Simulation summary

According to r²SCAN+rVV10, the TaC/Al0.75Y0.25N/TaC stack in short circuit ((0001)-oriented wurtzite film, Ta-terminated (111) electrodes) (8 cation planes thick, ordered alloy with zigzag chains of the rarer cation, rock-salt TaC strained to fit the film, abrupt single-domain model, at the interface that the polarization points toward) (remark: not checked against measurements; the electrode is strained by up to 6.2%) has a number of contacts from film Y to electrode Ta, normalized by interface area of 8.1 per nm², a minimum distance between Y in the film and Ta in the electrode of 3.25 Å and a mean interfacial bond length between film Y and electrode Ta of 3.26 Å.